{"formula": "rutile (titania)", "case": "Cu at the Ti position", "xc": "r²SCAN", "remark": "the spin is unsure; this charge state isn't settled", "μ_Cu in the PAW sphere at defect charge state q = -1 [μ_B]": 0.97, "μ_Cu in the PAW sphere at defect charge state q = -2 [μ_B]": 0.67}
{"formula": "IGZO", "sg": "#10", "case": "Sn–vacancy defect pair (Sn_Ga–Va_In), with its cations ordered, on the In site with 6 O neighbours at a mean 2.19 Å, net spin 2 μB at charge +2 and 1 μB at charge +1", "xc": "DD-r²SCAN", "remark": "the same atoms are lower as another defect; such values missed their lab check", "emission FWHM at 0 K for electron capture in charge state +2 [eV]": 0.51}
{"formula": "ZnEt2 adsorbed on bare diamond(100), with symmetric dimers (2×1)", "case": "coverage 0.99 per nm², intact", "xc": "rev-vdW-DF2//r²SCAN+rVV10", "remark": "the same calculation in r2SCAN+rVV10 missed its lab check; at best metastable, as a reacted form is lower in r2SCAN+rVV10", "binding energy to the surface (negative if bound) [eV]": -1.05}
{"formula": "zinc(II) oxide", "case": "Mo at the Zn position, charge +2, spin 1, about C3v symmetry, nucleus: Zn with 4 O at 1.92 to 2.13 Å, 3.05 Å from the atom with the most spin, mean of 3 alike", "xc": "r²SCAN on HSE06 geometries", "remark": "the isotropic part lacks core polarization", "⁶⁷Zn isotropic hyperfine interaction A_iso [MHz]": 12.4, "axial hyperfine parameter b(⁶⁷Zn) (where A∥ = a + 2b) [MHz]": 0.23}
{"formula": "non-crystalline In–Ga–Zn oxide with [In]:[Ga]:[Zn] = 1:1:4", "case": "Zn atom (with a share of the trapped electrons; neighbours O at 2.01, 2.02 and 2.03 Å; nearest metal Zn at 2.59 Å; 4.01 Å from the defect) at interstitial H (charge -1; as a hydroxyl; nearest metals Zn at 2.3 Å, Zn at 2.5 Å, Zn at 2.5 Å, Zn at 2.6 Å and Ga at 2.9 Å)", "xc": "r²SCAN", "remark": "not checked against measurements; a learned potential made the glass; it may ionize in a larger cell; metals trap two of the electrons, and in HSE06 such forms are almost never as stable as charge +1; includes a lasting rearrangement of the glass; without the cell's charged background, about 0.2 eV higher per unit of positive charge; with the core hole its sign may differ", "initial-state Zn 1s core-level binding energy shift relative to the Zn average in the defect-free film [eV]": 0.74, "initial-state chemical shift of the Zn 1s XPS binding energy from the same atom's defect-free value [eV]": 0.57}
{"formula": "non-crystalline In2O3", "case": "O atom (bonded to 3 In; 3.05 Å from the defect) at an O vacancy (charge +2; the missing O was bonded to 4 In; nearest metals In at 2.1 Å, In at 2.1 Å, In at 2.6 Å, In at 3.0 Å and In at 3.5 Å)", "xc": "LAK on r²SCAN geometries", "remark": "such values missed their lab check; a learned potential made the glass", "¹⁷O quadrupole coupling C_Q (eQV_zz/h) [MHz]": 5.40}
{"formula": "reaction Al(CH3CH(CH2)CH3)2* → Al(CH3CH(CH2)CH3)* + CH3CH(CH2)CH3* on Al-terminated D023-ZrAl3(110)", "xc": "harmonic transition-state theory on rev-vdW-DF2", "remark": "this method missed its lab check on barriers; no saddle, as the path falls straight to the products", "log10 of the site-normalized backward rate constant in s⁻¹ at unit coverages, 300 °C": 11.6}
{"formula": "non-crystalline In–Ga–Zn oxide with [In]:[Ga]:[Zn] = 1:3:2", "case": "O atom (bonded to 1 In, 2 Ga and 1 Zn; 3.31 Å from the defect) at an O vacancy with one H 3.9 Å away (charge -1; as H on metal; the missing O was bonded to 2 Ga and 1 Zn; the metals nearest to the vacant site are Zn at 1.2 Å, Ga at 1.8 Å, Ga at 2.2 Å, Zn at 3.1 Å and Zn at 3.6 Å)", "xc": "HSE06 on r²SCAN geometries", "remark": "such values missed their lab check; a learned potential made the glass; metals trap two of the electrons, and in HSE06 such forms are almost never as stable as charge +1; includes a lasting rearrangement of the glass", "¹⁷O quadrupole coupling C_Q (eQV_zz/h) [MHz]": 2.97}